DFT results

The reaction O-Sn(NMe2)3* + H → O-Sn(NMe2)2* + HNMe2 (ligand's removal by a hydrogen atom; following O-H* + Sn(NMe2)4 → O-Sn(NMe2)3* + HNMe2; the grafted Sn is bonded to one O of the surface) on α-cristobalite SiO2(101) with 4.9 single silanols per nm² (1.63 nm² cell) was studied in r2SCAN+rVV10, where its zero-point correction to the transition-state energy (relative to the separated reactants) equals 0.07 eV and its zero-point correction to the reaction energy (from the separated reactants to the separated products) equals 0.28 eV. Within optB88-vdW//rev-vdW-DF2, the reaction 2 MoOF4(g) + 3 HCHO(g) → Mo(s) + MoO2F2(g) + 3 CO(g) + 6 HF(g) (remark: this method missed its lab check, putting depositions too far uphill) is found to have an electronic reaction energy of 3.62 eV, a reaction free energy with each gas at 1 bar (200 °C) of 0.15 eV, a reaction free energy with each gas at 1 bar (300 °C) of -0.53 eV and a reaction free energy with each gas at 1 bar (400 °C) of -1.23 eV. Within LC-ωPBE-D3(BJ)/SMD//B3LYP-D4, the aqueous Si(OH)3-N(CH3)2 + F⁻ reaction (Si–N cleavage, SiCN cluster model) (explicit solvation by 3 further H2O, 1 mol dm⁻³ etchant, by an associative mechanism) (remark: this method missed its lab check; ωB97M-V's Si-N barriers are far below those from measured etch rates) is found to have a Gibbs energy barrier at 25 °C (largest rise from the reactants or any minimum reached first) of 55.4 kJ/mol and a log10 of the Eyring rate per bond in s⁻¹ (25 °C, 1 mol/L of etchant) of 3.1. An O atom (bonded to 2 Ga and 1 Zn at 1.85 to 2.06 Å) in amorphous oxide with a metal composition of In:Ga:Zn = 1:1:2 (melt-quench model no. 3, without defects) was studied in r2SCAN (remark: such values missed their lab check; a learned potential made the glass), where its quadrupole coupling C_Q of ¹⁷O equals 1.70 MHz and its field-gradient asymmetry η equals 0.75. Within PBEsol, Lu-doped rutile TiO2 with 2 Lu replacing Ti and 1 O vacancy per 8 formula units (single-domain Imm2 phase, lowest-energy configuration sampled, clamped at its stress-free lattice, 0 K, parent rutile axes ordered a ≤ b) (remark: the same calculation in r2SCAN+rVV10 missed its lab check; undoped rutile TiO2 comes out much too soft) is found to have a mean static permittivity of 34.6, a static permittivity along a of 32.0, a static permittivity along b of 32.0 and a static permittivity along c of 39.7. Within r2SCAN+rVV10, a free-standing (101) slab of tetragonal (P42/nmc) Hf0.5Zr0.5O2 with 5 cation layers (cations ordered in alternating Hf and Zr planes, 6 H2O added to each face of the 45 Å² surface cell, Miller indices for a 3.6 × 3.6 × 5.2 Å cell) (remark: not checked against measurements; some molecules are loosely bound and turn easily; sensitive to the arrangement of H) is found to have an effective coordination number in cation layer 1 (counted from the face with the higher vacuum level) of 6.0, an effective coordination number in cation layer 2 (counted from the face with the higher vacuum level) of 6.5, an effective coordination number in cation layer 3 (counted from the face with the higher vacuum level) of 6.6, an effective coordination number in cation layer 4 (counted from the face with the higher vacuum level) of 6.6 and an effective coordination number in cation layer 5 (counted from the face with the higher vacuum level) of 6.0. An O atom (bonded to C, and to Si of the surface) of intact adsorbed CF3COOH on pristine CoSi2(111) terminated by a complete Si–Co–Si triple layer (θ = 0.91 nm⁻²) was studied in RPBE ΔSCF on r2SCAN+rVV10 geometries (remark: its lab check passed, but had no case like this; at best metastable, as a reacted form is lower), where its core-level O 1s binding energy (from the Fermi level, calibrated to one measured line) equals 531.81 eV. The reaction O-H* + Hf(NMe2)4 → O-Hf(NMe2)3* + HNMe2 (Hf(NMe2)4 = tetrakis(dimethylamido)hafnium) on amorphous InGaZnO4 with 6.9 OH per nm² (1.16 nm² cell, gas at 10 Pa) was studied in transition-state theory on rev-vdW-DF2//r2SCAN+rVV10 (remark: not checked against measurements; a lower, reacted state exists; one patch of a glass that a learned potential made; the slab has a lower form), where its Arrhenius activation energy of desorption of the gaseous product (250 °C) equals 0.67 eV and its log10 of the rate constant of desorption of the gaseous product in s⁻¹ (250 °C) equals 12.2.